Simulation summary

Q: What does r2SCAN+rVV10 give for the polar Pca2₁ phase of Hf0.75Zr0.25O2 with 3.12 cat.% Ti (stress-free, one quasi-random Hf23Zr8TiO64 cell)?
A: The density ρ is 9.244 g/cm³ and the effective frequency of the polar phonons is 305 cm^-1.

Q: What does r2SCAN+rVV10 give for lanthanum- and titanium-doped Pca2_1 Hf0.5Zr0.5O2 with the two dopants on 12.5% and 6.25% of the cation sites respectively and 3.12% of the O sites vacant for charge compensation (stress-free, one quasi-random Hf13Zr13La4Ti2O62 cell, single domain, axis 1 the long one and 3 along the polarization as counted from fluorite) (remark: not checked against measurements)?
A: The stiffness coefficient C44 is 64 GPa, the stiffness coefficient C55 is 56 GPa and the stiffness coefficient C66 is 83 GPa.

Task: estimate the r2SCAN+rVV10 result for a free-standing (100) film of 6 cation layers cut from θ (C2/m) Al2O3 (indexed on a 11.8 × 2.9 × 5.6 Å cell, 2×1 cell, with 1 × (3 O replaced by 2 N) on each face per 33 Å² cell) (remark: the same calculation in HSE06 missed its lab check; the k-mesh can miss a band edge).
Answer: E_vac − E_VBM(bulk) averaged over both surfaces 8.74 eV

Q: What does r2SCAN ΔSCF on r2SCAN+rVV10 geometries give for a surface O atom (bonded to 2 Ti, and to Al of the adsorbate; 0.1 Å above the adsorbate-free surface's top heavy atom; one of 2 alike) beside the adsorbed product of the step AlMe2* → AlMe* + Me* (earlier: AlMe3 monomer dissociates at its bond to Me) on clean anatase-TiO2(101) slab (coverage 0.86 per nm²) (remark: its lab check passed, but had no case like this; the product may have lower forms)?
A: The binding energy Eb of the oxygen 1s level with respect to the vacuum level of the surface without adsorbates (calibrated to one measured line) is 535.90 eV, the O 1s binding energy shift relative to the substrate peak is 0.32 eV, the O 1s BE shift from the substrate line (initial-state part only) is -0.25 eV and the final-state (screening) contribution to the O 1s binding energy shift from the substrate line is 0.57 eV.

Q: What does CCSD(T)//ωB97X-D3(BJ) give for the gas-phase dissociative electron attachment e⁻ + AlCl2(NEt2) → AlCl(NEt2) + Cl⁻ (remark: not checked against measurements)?
A: The thermodynamic threshold (T = 0 K) is 1.60 eV.

Q: What does DD-PBE0 give for hydrogen interstitial defect in a-In-Sb-O, In/Sb = 5/1 (mean over sites) (remark: a learned potential made the glass; not checked against measurements; some of its traps are shallow in r2SCAN, and may ionise in a larger cell)?
A: The Ec − ε(−/+) is -0.59 eV and the position of the +1/-1 charge-state transition below the conduction band bottom, once each charge state has taken any downhill hop is -0.64 eV.

Task: estimate the rev-vdW-DF2 result for a single Mo-for-Al substitution in the terminating Al plane of NiAl(100) (remark: this method missed its lab check on pure metals).
Answer: segregation energy E_seg with respect to the same type of site at a depth of 5.7 Å (negative if this site is favoured) -0.32 eV

Q: What does ωB97X-D3(BJ) give for the gas-phase ligand-exchange reaction TiF4 + BBr3 → TiBrF3 + BBr2F?
A: The new B–F bond length in the second product is 1.31 Å, the Mayer bond order between the newly bonded B and F atoms in the second product is 1.29 and the Hirshfeld partial charge q(B) in the second product is 0.20 e.